Mg on Lu's site in Lu3YS6 (Fdd2) was studied in r2SCAN, against HSE06's band edges, where its donor transition level below the conduction band minimum equals 2.24 eV, its acceptor transition level of the dopant relative to the valence-band maximum equals 0.50 eV and its min(ET − EV, EC − ET) for the deepest defect level equals 0.50 eV.

The point defect V(O) in cubic pyrochlore Ge2O7Tb2 was studied in r2SCAN+rVV10, against HSE06's band edges (remark: 4f levels left out), where its donor transition level below the conduction band minimum equals 1.74 eV, its acceptor energy level EA measured from the top of the valence band equals 4.94 eV and its min(ET − EV, EC − ET) for the deepest defect level equals 1.74 eV.